Within HSE06+rVV10 on r²SCAN+rVV10 geometries, one Sn atom on free-standing monolayer 1H-MoS2 with Re in place of one Mo (remark: the same calculation in r2SCAN+rVV10 missed its lab check; a lower state that displaces an atom of the sheet isn't counted) is found to have a binding energy at the most stable site, relative to the free atom (positive = bound) of 1.20 eV and an energy of the lowest-energy site referenced to the adatom on the pristine sheet of -0.04 eV. Migration of the Cl interstitial in Ti (P63/mmc) (direction of highest diffusivity, in the (001) plane, exposed to Cl2 at 1 bar, treated as a dilute solid solution with no compound precipitation) was studied in r²SCAN+rVV10 + harmonic transition-state theory on rescaled r²SCAN geometries and vibrations (remark: not checked against measurements; beyond the dilute limit, so only a formal value), where its base-10 logarithm of the permeability in atoms per meter per second at 100 °C equals 11.4, its base-10 logarithm of the permeability in atoms per meter per second at 400 °C equals 14.1 and its base-10 logarithm of the permeability in atoms per meter per second at 800 °C equals 15.4.